| Compound | Symmetry | System | Theory | Surface formation energy [J/m^2] |
|---|---|---|---|---|
| (010) SnVNb2 surface | Ama2 | 3.7 Å thick layer | r2SCAN | 2.09 |